{"compound": "KTa2RuTe3", "space_group": "Pm", "method": "vdW-DF3-opt2", "ρ_calc [g/cm³]": 7.91, "energy relative to competing phases [meV atom⁻¹]": 17, "DOS at EF [per eV per atom]": 0.25}